[GGA-PBEsol] CoSi (P213), V on Co's site (remark: not checked against measurements; it's magnetic in only some functionals): formation energy above that of the most favorable V site, at the Co-rich extreme where the formation energy of a native defect falls to zero = 2.91 eV, formation energy above that of the most favorable V site, at the Si-rich extreme where the formation energy of a native defect falls to zero = 0.00 eV, relative formation energy of V (most stable site = 0) at chemical potentials midway between the two limits = 0.88 eV
[RPBE] NiSi (Pnma), V on Si's site (remark: not checked against measurements; it's magnetic in only some functionals): formation energy above that of the most favorable V site, at the Ni-rich extreme where the formation energy of a native defect falls to zero = 0.00 eV, formation energy above that of the most favorable V site, at the Si-rich extreme where the formation energy of a native defect falls to zero = 3.10 eV, relative formation energy of V (most stable site = 0) at chemical potentials midway between the two limits = 1.23 eV
[GGA-PBEsol] TiSi2 (Fddd), vanadium replacing titanium, lattice parameters ordered a < b < c (remark: not checked against measurements): formation energy above that of the most favorable V site, at the Ti-rich extreme where the formation energy of a native defect falls to zero = 0.00 eV, formation energy above that of the most favorable V site, at the Si-rich extreme where the formation energy of a native defect falls to zero = 0.00 eV, relative formation energy of V (most stable site = 0) at chemical potentials midway between the two limits = 0.00 eV
[r²SCAN] NiAl (Pm-3m), vanadium replacing aluminum (remark: not checked against measurements): formation energy above that of the most favorable V site, at the Ni-rich extreme where the formation energy of a native defect falls to zero = 0.00 eV, formation energy above that of the most favorable V site, at the Al-rich extreme where the formation energy of a native defect falls to zero = 0.63 eV, relative formation energy of V (most stable site = 0) at chemical potentials midway between the two limits = 0.00 eV
[RPBE] MoSi2 (I4/mmm), vanadium replacing silicon (remark: not checked against measurements): formation energy above that of the most favorable V site, at the Mo-rich extreme where the formation energy of a native defect falls to zero = 0.00 eV, formation energy above that of the most favorable V site, at the Si-rich extreme where the formation energy of a native defect falls to zero = 6.31 eV, relative formation energy of V (most stable site = 0) at chemical potentials midway between the two limits = 2.29 eV